| Formula | System | Method | Remark | Result |
|---|---|---|---|---|
| polar orthorhombic Hf0.5Zr0.5O2(111) thin film (space group Pca2_1) with platinum (111) top and bottom electrodes shorted together | 6 cation planes thick, ordered alloy, fcc Pt strained to fit the film, abrupt single-domain model, polarization counted from cubic fluorite, with 1/2 O removed for each outermost cation at its top interface, polarized away from the top interface | LDA on r²SCAN+rVV10 geometries | the same calculation in HSE06 missed its lab check | EC − EF at the interface that the polarisation points away from 1.77 eV; n-type SBH (polarization into the interface) 1.98 eV; depth of the valence-band maximum below the electrode Fermi level (P away from the interface) 2.20 eV; hole Schottky barrier height with polarization pointing toward the interface 1.99 eV |
| a shorted capacitor of wurtzite Zn0.67Mg0.33O (0001) between Au(111) electrodes | 8 cation planes thick, ordered alloy with zigzag chains of the rarer cation, fcc Au strained to fit the film, abrupt single-domain model | r²SCAN+rVV10 | the same calculation in HSE06 missed its lab check; an electrode reconstructed | EC − EF at the interface that the polarisation points away from 1.16 eV; n-type SBH (polarization into the interface) 0.53 eV; depth of the valence-band maximum below the electrode Fermi level (P away from the interface) 1.00 eV; hole Schottky barrier height with polarization pointing toward the interface 1.63 eV |
| ferroelectric o-phase (Pca21) ZrO2 (001) layer between two grounded Ta-terminated TaN (111) contacts | 8 cation planes thick, rock-salt TaN strained to fit the film, abrupt single-domain model, polarization counted from cubic fluorite | LDA on r²SCAN+rVV10 geometries | the same calculation in HSE06 missed its lab check; an electrode reconstructed | n-type SBH (polarization into the interface) 1.32 eV |
| polar orthorhombic ZrO2(111) thin film (space group Pca2_1) with chromium (111) top and bottom electrodes shorted together | 6 cation planes thick, bcc Cr strained to fit the film, abrupt single-domain model, polarization counted from cubic fluorite | HSE06 band edges on the r²SCAN+rVV10 line-up | this method missed its lab check; the electrode is strained by up to 6.5%; an electrode reconstructed; sensitive to spin | EC − EF at the interface that the polarisation points away from 1.35 eV; n-type SBH (polarization into the interface) 1.74 eV; depth of the valence-band maximum below the electrode Fermi level (P away from the interface) 4.19 eV; hole Schottky barrier height with polarization pointing toward the interface 3.80 eV |
| wurtzite-phase AlN(0001) layer between two platinum (111) contacts held at the same potential | 8 cation planes thick, fcc Pt strained to fit the film, abrupt single-domain model, with 1/3 N added for each outermost cation at its top interface, polarized away from the top interface | HSE06 band edges on the r²SCAN+rVV10 line-up | this method missed its lab check; an electrode reconstructed | EC − EF at the interface that the polarisation points away from 2.69 eV; n-type SBH (polarization into the interface) 3.62 eV; depth of the valence-band maximum below the electrode Fermi level (P away from the interface) 3.01 eV; hole Schottky barrier height with polarization pointing toward the interface 2.08 eV |
| a shorted capacitor of tetragonal (P42/nmc) Hf0.5Zr0.5O2 (100) between Ir(110) electrodes | 8 cation planes thick, ordered alloy, clamped to the polar phase's lattice, pseudocubic indices, fourfold axis in the plane along the polar phase's long axis, fcc Ir strained to fit the film, abrupt single-domain model | RPBE on r²SCAN+rVV10 geometries | the same calculation in HSE06 missed its lab check | electron barrier height averaged over both interfaces 1.75 eV; hole barrier height averaged over both interfaces 2.61 eV |
| a shorted capacitor of polar (Pca21) HfO2 (001) between Ti-ended TiN(111) electrodes | 8 cation planes thick, rock-salt TiN strained to fit the film, abrupt single-domain model, polarization counted from cubic fluorite, with 1 O added for each outermost cation at its top interface, polarized away from the top interface | RPBE on r²SCAN+rVV10 geometries | the same calculation in HSE06 missed its lab check | EC − EF at the interface that the polarisation points away from 1.44 eV; n-type SBH (polarization into the interface) 1.22 eV; depth of the valence-band maximum below the electrode Fermi level (P away from the interface) 3.11 eV; hole Schottky barrier height with polarization pointing toward the interface 3.33 eV |
| ferroelectric o-phase (Pca21) Hf0.5Zr0.5O2 (001) layer between two grounded O-terminated IrO2 (100) contacts | 8 cation planes thick, ordered alloy, rutile IrO2 strained to fit the film, abrupt single-domain model, polarization counted from cubic fluorite, with 1/2 O removed and 1/2 F added for each outermost cation at its top interface, polarized toward the top interface | PBEsol on r²SCAN+rVV10 geometries | the same calculation in HSE06 missed its lab check; an electrode reconstructed; the film became distorted at an interface | EC − EF at the interface that the polarisation points away from 3.16 eV; n-type SBH (polarization into the interface) 1.55 eV; depth of the valence-band maximum below the electrode Fermi level (P away from the interface) 0.87 eV; hole Schottky barrier height with polarization pointing toward the interface 2.48 eV |
| a shorted capacitor of polar (Pca21) HfO2 (111) between Ru(0001) electrodes | 6 cation planes thick, hcp Ru strained to fit the film, abrupt single-domain model, polarization counted from cubic fluorite, with 1/2 O added for each outermost cation at its top interface, polarized away from the top interface | PBEsol with a finer k-mesh on r²SCAN+rVV10 geometries | the same calculation in HSE06 missed its lab check | EC − EF at the interface that the polarisation points away from 2.32 eV; n-type SBH (polarization into the interface) 2.03 eV; depth of the valence-band maximum below the electrode Fermi level (P away from the interface) 2.02 eV; hole Schottky barrier height with polarization pointing toward the interface 2.31 eV |
| short-circuited capacitor of tetragonal P4mm PbTiO3 (001) between a SrO-terminated SrRuO3(001) bottom electrode and an Ir(001) top electrode | 17 cation planes thick, ending in TiO2, cubic perovskite SrRuO3 and fcc Ir strained to fit the film, abrupt single-domain model, polarized away from the top interface, reached by spontaneous reversal from the opposite polarity | HSE06 band edges on the r²SCAN+rVV10 line-up | this method missed its lab check; carriers spilled into the film in r2SCAN+rVV10, so barriers and fields reflect a pinned band edge, not the interface | EC − EF at the interface that the polarisation points away from 0.99 eV; n-type SBH (polarization into the interface) 0.17 eV; depth of the valence-band maximum below the electrode Fermi level (P away from the interface) 1.90 eV; hole Schottky barrier height with polarization pointing toward the interface 2.72 eV |
| shorted SrRuO3(001)/PbTiO3(001)/SrRuO3(001) MFM stack (tetragonal P4mm ferroelectric, SrO electrode termination) | 17 cation planes thick, ending in TiO2, cubic perovskite SrRuO3 strained to fit the film, abrupt single-domain model, with Nb in place of all the outermost cations at its top interface, polarized away from the top interface | RPBE on r²SCAN+rVV10 geometries | the same calculation in HSE06 missed its lab check; sensitive to the k-mesh; carriers spilled into the film in r2SCAN+rVV10, so barriers and fields reflect a pinned band edge, not the interface; electrons in the film probably pin an interface's barrier | EC − EF at the interface that the polarisation points away from 0.22 eV; n-type SBH (polarization into the interface) -0.30 eV; depth of the valence-band maximum below the electrode Fermi level (P away from the interface) 1.52 eV; hole Schottky barrier height with polarization pointing toward the interface 2.04 eV |
| (001) slab of HfO2 in the monoclinic P21/c phase between shorted Rh(110) capacitor plates | 8 cation planes thick, clamped to the polar phase's lattice, twofold axis a along the polar phase's long axis, fcc Rh strained to fit the film, abrupt single-domain model | RPBE on r²SCAN+rVV10 geometries | the same calculation in HSE06 missed its lab check | electron barrier height averaged over both interfaces 1.58 eV; hole barrier height averaged over both interfaces 2.65 eV |
| a shorted capacitor of tetragonal (P4mm) PbTiO3 (001) on SrO-ended SrRuO3(001) and under SrO-ended SrMoO3(001) | 17 cation planes thick, ending in TiO2, cubic perovskite SrRuO3 and cubic perovskite SrMoO3 strained to fit the film, abrupt single-domain model, polarized away from the top interface, reached by spontaneous reversal from the opposite polarity | RPBE on r²SCAN+rVV10 geometries | the same calculation in HSE06 missed its lab check; carriers spilled into the film in r2SCAN+rVV10, so barriers and fields reflect a pinned band edge, not the interface | EC − EF at the interface that the polarisation points away from 0.64 eV; n-type SBH (polarization into the interface) -0.31 eV; depth of the valence-band maximum below the electrode Fermi level (P away from the interface) 1.08 eV; hole Schottky barrier height with polarization pointing toward the interface 2.02 eV |
| ferroelectric o-phase (Pca21) Hf0.5Zr0.5O2 (001) layer between two grounded Ti-terminated TiN (111) contacts | 8 cation planes thick, ordered alloy, rock-salt TiN strained to fit the film, abrupt single-domain model, polarization counted from cubic fluorite, with W in place of the metal of the electrode's first plane at its top interface, polarized away from the top interface | RPBE on r²SCAN+rVV10 geometries | the same calculation in HSE06 missed its lab check; the film became distorted at an interface | EC − EF at the interface that the polarisation points away from 1.18 eV; n-type SBH (polarization into the interface) 0.32 eV; depth of the valence-band maximum below the electrode Fermi level (P away from the interface) 2.94 eV; hole Schottky barrier height with polarization pointing toward the interface 3.79 eV |
| RuAl/Hf0.5Zr0.5O2/RuAl capacitor (polar Pca2_1 (001) film, (110) electrodes, short-circuited) | 8 cation planes thick, ordered alloy, CsCl-type RuAl strained to fit the film, abrupt single-domain model, polarization counted from cubic fluorite, with 1/2 F added for each outermost cation at its top interface, polarized away from the top interface | spin-polarized r²SCAN+rVV10 on geometries relaxed without spin | the same calculation in HSE06 missed its lab check | EC − EF at the interface that the polarisation points away from 1.52 eV; n-type SBH (polarization into the interface) 1.72 eV; depth of the valence-band maximum below the electrode Fermi level (P away from the interface) 3.09 eV; hole Schottky barrier height with polarization pointing toward the interface 2.90 eV |
| MFM capacitor at V = 0 (film: Pca21 ZrO2 (001), both electrodes: Mo (110)) | 8 cation planes thick, bcc Mo strained to fit the film, abrupt single-domain model, polarization counted from cubic fluorite | PBEsol on r²SCAN+rVV10 geometries | the same calculation in HSE06 missed its lab check | n-type SBH (polarization into the interface) 1.17 eV |